Within hybrid DFT (HSE06), a pair made of titanium replacing silicon and chlorine replacing carbon in 4H-SiC (4H polytype, charge +2, spin 1/2, on the quasi-cubic site of C and the quasi-cubic site of Si, about Cs symmetry, nucleus: Si with 4 C at 1.85 to 1.94 Å, 2.67 Å from the atom with the most spin, mean of 2 alike) (remark: the isotropic part lacks core polarization) is found to have a principal ²⁹Si hyperfine value (smallest in size) of -18.0 MHz, a principal ²⁹Si hyperfine value (middle in size) of -19.1 MHz and a principal ²⁹Si hyperfine value (largest in size) of -21.3 MHz.
A surface Hf atom (bonded to 6 O, and to N of the adsorbate; 1.8 Å below the adsorbate-free surface's top heavy atom) beside the adsorbed product of the step O-H* + Ta(NMe2)5 → O-Ta(NMe2)4* + HNMe2 on hydroxylated monoclinic (-111) HfO2 with surface densities of 2.3 × 10¹⁴ cm⁻² terminal OH, 2.3 × 10¹⁴ cm⁻² bridging OH and 2.3 × 10¹⁴ cm⁻² H2O (coverage 0.76 per nm²) was studied in r²SCAN ΔSCF on r²SCAN+rVV10 geometries (remark: its lab check passed, but had no case like this; its calibration, in a metal, may not carry over; the product may have lower forms; less sure for a transition metal in a compound), where its core-level Hf 4f7/2 binding energy (from the vacuum level of the adsorbate-free surface, calibrated to one measured line) equals 21.02 eV.
Interstitial Fe in ZnInGaO4 in R3m (ordered model, charge +3, 5 unpaired electrons, no free-carrier scattering, 1e20 defects/cm³) was studied in HSE06 (partly with r²SCAN force constants) + T-matrix and Boltzmann transport (remark: the same calculation in r2SCAN missed its lab check on dopants that give free carriers; the defect's scattering is probably a little low; leaves out scattering by the defect's spin or reorientation; the real, disordered material conducts heat much less well), where its mean phonon-defect scattering rate (1.5 THz) equals 16 ns⁻¹.
Within RPBE//r²SCAN+rVV10, the reaction O-H* + O-SiH2(NEt2)* → (O)2SiH2* + HNEt2 (later ligand exchange; following O-H* + SiH2(NEt2)2 → O-SiH2(NEt2)* + HNEt2; the grafted Si is bonded to one O of the surface) on 2×1-reconstructed silicon (100) surface with each dimer capped by one OH and one H, every OH at the same end along the row (1.18 nm² cell) (remark: r2SCAN+rVV10 missed its lab check on barriers; may be largely strain) is found to have an activation barrier of 0.85 eV and a reverse barrier (from the adsorbed products) of 1.14 eV.
Ni solute at the Σ7(321)[-111] STGB of fcc Cu (substituting on the most compressed Cu site, one solute atom per 0.96 nm²) was studied in DFT (r2SCAN) (remark: this method missed its lab check), where its segregation energy from a substitutional site in bulk Cu (negative if bound) equals 0.10 eV.
Within hybrid DFT (HSE06), Ca on Al's site next to Ge on Al's site in alpha-Al2O3 in R-3c (in its lowest form at each charge) (remark: not checked against measurements) is found to have a transition level above valence band (+1/0) of 0.70 eV, a pressure coefficient of the transition level's height above the valence band (+1/0) of -4 meV/GPa and a pressure coefficient of the transition level's depth below the conduction band (+1/0) of 56 meV/GPa.
The etch step F2(g) → F (on a further Ge) + F (on the site's neighbour H), with the surface's Ge-H (the named bond) parted, which frees HF (the first reaction of F2 near the Ge-H end group's bond of (*Ge)2(*GeH)GeH) on Ge(100)-(2×1), with one H on each dimer atom (1.28 nm² cell) was studied in r²SCAN+rVV10 (remark: its k-points omit Γ, so the gap may be too wide), where its highest occupied level of the slab (before the step, relative to vacuum) equals -4.92 eV and its lowest unoccupied level of the slab (before the step, relative to vacuum) equals -3.54 eV.
A pair made of nitrogen replacing oxygen and chlorine replacing oxygen in monoclinic ZrO2 (charge +3, spin 1/2, on the O site with 3 Zr at a mean 2.09 Å and the O site with 3 Zr at a mean 2.09 Å, about C1 symmetry, nucleus: Cl with 4 Zr at 2.45 to 2.97 Å and 3 O at 2.62 to 2.80 Å, part of the defect, 2.99 Å from the atom with the most spin) was studied in hybrid DFT (HSE06), where its quadrupole coupling eQVzz/h of ³⁵Cl equals 14.6 MHz, its field-gradient asymmetry η equals 0.73, its net spin on the atom (in its Voronoi cell) equals 0.006 electrons, its net s spin on the atom (in its PAW sphere) equals 0.001 electrons and its net p spin on the atom (in its PAW sphere) equals 0.004 electrons.
A Ga atom (bonded to 4 O; 3.42 Å from the defect) at an O vacancy (charge +2; the missing O was bonded to 3 In; nearest metals In at 2.4 Å, In at 2.5 Å, In at 3.0 Å, Zn at 3.1 Å and In at 3.2 Å) in amorphous In-Ga-Zn oxide (In:Ga:Zn = 3:1:1) was studied in HSE06 on r²SCAN geometries (remark: such values missed their lab check; a learned potential made the glass), where its quadrupole coupling C_Q of ⁷¹Ga equals 19.8 MHz.
Within DFT (r2SCAN), ordered B-for-In substitution (1 per 8 In sites) in InP (indium phosphide) in #216 (neutral In7BP8 cell of symmetry F-43m, in tension along [111], other stresses relaxed) (remark: the structure may change to another form before the highest stress) is found to have a shortest B-P distance (among the unstrained crystal's neighbours, at the highest stress) of 1.99 Å, a longest B-P distance (among the unstrained crystal's neighbours, at the highest stress) of 4.15 Å, a shortest In-P distance (among the unstrained crystal's neighbours, at the highest stress) of 2.46 Å and a longest In-P distance (among the unstrained crystal's neighbours, at the highest stress) of 3.03 Å.
TiCpCl adsorbed on Si/Ti-terminated Ti5Si3(0001) was studied in r²SCAN+rVV10//rev-vdW-DF2 (remark: the same calculation in rev-vdW-DF2 missed its lab check; run without spin, with rev-vdW-DF2's change with spin added; the program warned about an electronic state), where its formation energy (against Ti(s), CH4(g), HCl(g) and H2(g)) equals 1.46 eV.
the polar Pca2₁ phase of HfO2 doped with C on 1.56% of anion sites and compensated by vacancies on 1.56% of O sites (stress-free, Hf32CO62 cell) was studied in DFT (LDA) (remark: not checked against measurements), where its Hill bulk modulus equals 240 GPa and its Hill shear modulus equals 112 GPa.
Within r²SCAN+rVV10//rev-vdW-DF2, Ni(iPr-amd)2 adsorbed on Al/Ni-terminated NiAl(110) precovered with 4.9 C2H5 per nm² (1.64 nm² cell, iPr-amd: N,N'-diisopropylacetamidinate) (remark: the same calculation in rev-vdW-DF2 missed its lab check on clean surfaces; it binds differently on the clean surface) is found to have a change in adsorption energy from the clean surface (positive if weaker) of 1.23 eV.
An As atom (bonded to 1 S at 2.39 Å, 1 Ga at 2.60 Å and 1 In at 2.69 Å; bonded to the added S; 0.9 Å into the In0.5Ga0.5As from the interface) at an As dangling bond (backed by one As, one Ga and one In) with S in place of the As (charge 0; 1.3 Å into the In0.5Ga0.5As from the interface) in a stack of Al2O3 on As-terminated In0.5Ga0.5As(001) was studied in PBEsol ΔSCF on HSE06 geometries (remark: atoms' shifts narrowly missed their lab check; one small model of the interface; the alloy is an ordered stand-in), where its core-level As 3d binding-energy shift (relative to the same atom without the defect) equals 0.30 eV, its initial-state part of the As 3d shift (relative to the same atom without the defect) equals 0.32 eV and its final-state (screening) part of the As 3d shift (relative to the same atom without the defect) equals -0.02 eV.
Within DFT (r2SCAN), a pair made of yttrium replacing germanium and silicon replacing germanium in quartz-type GeO2 (charge -1) is found to have a Bader charge of O (one atom 3.4 Å from the defect's centre) of -1.31 e, a Bader charge of Ge (one atom 3.5 Å from the defect's centre) of 2.54 e, a Bader charge of O (mean over 2 atoms 3.5 Å from the defect's centre) of -1.27 e, a Bader charge of Ge (one atom 3.7 Å from the defect's centre) of 2.51 e, a Bader charge of Ge (one atom 3.8 Å from the defect's centre) of 2.48 e and a Bader charge of Ge (one atom 4.0 Å from the defect's centre) of 2.52 e.
The reaction Si-CH3 + H2S → Si-SH + CH4 of one molecule with one Si-CH3 bond in methyl-terminated OSG (SiCOH) with Me/Si = 1.0 (Si22C22O33H66 cell) (at one 1.85 Å bond picked for a low product, with the attacked Si bonded to 2 O and 2 C, and the leaving C to 3 H and 1 Si at angles of 111°, 111° and 112° to the bond) was studied in rev-vdW-DF2 on r²SCAN+rVV10 geometries (remark: not checked against measurements; the glass is a bond-switching model), where its energy of the molecule beside the bond before it reacts (relative to the free gas and the empty glass) equals -0.15 eV.